DFT results

Task: estimate the HSE06 ΔSCF on r²SCAN geometries result for an O atom (of a hydroxyl; neighbours Zn at 1.99 Å (which has 4 O), Zn at 2.04 Å (6 O), In at 2.15 Å (6 O); H at 1.007 Å; 1.01 Å from the defect) at interstitial H (charge +1; as a hydroxyl; nearest metals Zn at 2.3 Å, Zn at 2.3 Å, Zn at 2.6 Å, Zn at 2.6 Å and In at 2.8 Å) in InGaZnO4 (amorphous) (remark: a learned potential made the glass; without the cell's charged background, about 0.2 eV higher per unit of positive charge).
Answer: ΔBE(O 1s) relative to the O mean in the defect-free film 0.83 eV